Calculated properties

free-standing (110) film of 11 cation layers cut from zinc blende (F-43m) GaN, Miller indices referred to a 4.5 × 4.5 × 4.5 Å cell, clean surface by r²SCAN+rVV10 (remark: the same calculation in HSE06 missed its lab check; the k-mesh can miss a band edge) → ionisation energy (from the bulk band edge, mean of both faces) 6.15 eV
silanol-terminated alpha-quartz SiO₂(0001) (9.7 OH nm⁻², all geminal), ordered monolayer of the silanetriol C12H25F3O3Si (O-H* + R-Si(OH)3 → O-Si(OH)2R* + H2O, R = 12,12,12-trifluorododecyl), areal density 3.25 nm⁻², 2-molecule supercell by rev-vdW-DF2 (remark: this kind of calculation missed its lab check; such changes were mostly too negative; the silanes aren't cross-linked) → change in work function on coating (the step in the vacuum level, with no band bending) 1.32 eV
beta-Si3N4 in P63/m, Se on N's site, charge +1, on the N site with 3 Si at 1.73 to 1.74 Å, atom: N with 4 Si at 1.81 to 2.13 Å, 4.4 Å from the defect by r²SCAN ΔSCF (remark: such values missed their lab check) → core-level N 1s binding-energy shift (relative to the same site in the perfect crystal) 1.36 eV, core-level N 1s binding-energy shift (relative to the mean over N's sites in the perfect crystal) 1.46 eV, initial-state part of the N 1s shift (relative to the same site in the perfect crystal) 1.60 eV, final-state (screening) part of the N 1s shift (relative to the same site in the perfect crystal) -0.24 eV
amorphous In-Ga oxide (In:Ga = 1:1), In atom (bonded to 5 O at 2.02 to 2.22 Å), defect-free, quenched sample 3 by r²SCAN with semicore states (remark: such values missed their lab check, which had only other elements; a learned potential made the glass) → quadrupole coupling C_Q of ¹¹⁵In -328 MHz